{"formula": "CsAu3AsCl", "sg": "P3m1, #156", "xc": "PET-MAD-S 1.6+D3(BJ) (machine-learned potential)", "remark": "doubtful: it relaxed to a cell whose proportions differ from the given one's by over 8%", "average volume per atom [Å3/atom]": 28.6}
{"formula": "VCuCl2F", "sg": "P2/m, #10", "xc": "PET-OMat-S (machine-learned potential)", "remark": "not the ground state", "average volume per atom [Å3/atom]": 19.0}